Simulation summary

| crystal | space group | system | theory | remark | relative decrease in lattice thermal conductivity κ_L at 300 K [%] | Δ(1/κ) at 300 K [m K/kW] |
|---|---|---|---|---|---|---|
| β-gallium sesquioxide | - | point defect P_{i}, charge state +5, free-carrier scattering neglected, defect concentration 1 × 10²⁰ cm⁻³, directionally averaged | r2SCAN + T-matrix and Boltzmann transport | this method missed its lab check on dopants that give free carriers; the defect's scattering is probably a little low; probably a little high, from the phonon mesh; rough, as a distortion around the defect is nearly unstable | 55 | 65 |
| rutile tin(IV) oxide | - | point defect Cr_{Sn}, defect conc. 1E20/cm³, zero charge, 2 unpaired e⁻, directional avg. | r2SCAN + T-matrix and Boltzmann transport | this method missed its lab check; leaves out scattering by the defect's spin or reorientation | 17 | 4.3 |
| 3C-carborundum | F-43m, #216 | point defect Cu_{C}, charge q = 0, 2S = 3, n_def = 1×10²⁰ cm⁻³ | r2SCAN + T-matrix and Boltzmann transport | this method missed its lab check; leaves out scattering by the defect's spin or reorientation; may not be converged in the phonon mesh | 58 | 2.7 |
| C | Fd-3m | Ni on C's site, charge +2, no free-carrier scattering, 1e20 defects/cm³ | HSE06 (partly with r2SCAN force constants) + T-matrix and Boltzmann transport | the same calculation in r2SCAN missed its lab check on dopants that give free carriers; from a small supercell, whose images affect the defect strongly | 75 | 1.1 |
| ZnInGaO4 | R3m | Br on O's site, ordered model, (1 Ga + 3 Zn)-coordinated O site, charge +1, no free-carrier scattering, 1e20 defects/cm³, averaged over directions | r2SCAN + T-matrix and Boltzmann transport | this method missed its lab check on dopants that give free carriers; the defect's scattering is probably a little low; the real, disordered material conducts heat much less well; probably a little high, from the phonon mesh | 23 | 13 |
| cubic InAs | F-43m | Br on As's site, charge +2, no free-carrier scattering, 1e20 defects/cm³ | HSE06 (partly with r2SCAN force constants) + T-matrix and Boltzmann transport | the same calculation in r2SCAN missed its lab check on dopants that give free carriers; the defect's scattering is probably a little low | 50 | 37 |
| B3 aluminum monophosphide | - | point defect Ru_{Al}, 1×10²⁰ cm⁻³ of defects in the +1 charge state, neglecting phonon-carrier scattering | r2SCAN + T-matrix and Boltzmann transport | this method missed its lab check on dopants that give free carriers; the defect's scattering is probably a little low | 53 | 11 |
| monoclinic hafnium(IV) oxide | - | point defect P_{i}, charge state +3, free-carrier scattering neglected, defect concentration 1 × 10²⁰ cm⁻³, directionally averaged | PBEsol (partly with r2SCAN force constants) + T-matrix and Boltzmann transport | the same calculation in r2SCAN missed its lab check on dopants that give free carriers; the defect's scattering is probably a little low; the host's anharmonic force constants fit less well than usual | 26 | 26 |